Simulation summary

## RuSb16Si7Zn8 [#82]
HSEsol results
crystallographic density Dx: 5.38 g/cm3
E_compound − E_competing phases: 149 meV/atom

## BiInO2 [P63/mmc]
r²SCAN+rVV10 results
G: 42 GPa
Young's modulus: 113 GPa

## Ag16Cd7Ge8MoSe24Te8 [#8]
r²SCAN+rVV10 results
crystallographic density Dx: 5.86 g/cm3
E_compound − E_competing phases: 84 meV/atom
cohesive energy (E_coh): 3.12 eV per atom
D(EF): 0.01 per eV per atom

## Ni2O9V4 [#9]
r²SCAN+U results
formation energy from the elements: -2.1 eV per atom

## LaSn5 [#123]
r²SCAN+rVV10 results
crystallographic density Dx: 7.21 g/cm3
E_compound − E_competing phases: 74 meV/atom
cohesive energy (E_coh): 3.93 eV per atom
D(EF): 0.53 per eV per atom

## BeHgSe2 [#115]
r²SCAN+rVV10 results
bulk modulus B0: 65 GPa

## AgErSn2 [#123]
r²SCAN+rVV10 results
crystallographic density Dx: 9.42 g/cm3
E_compound − E_competing phases: 44 meV/atom
D(EF): 0.39 per eV per atom

## HgMg2Se3 [#9]
r2SCAN meta-GGA results
bulk modulus B0: 49 GPa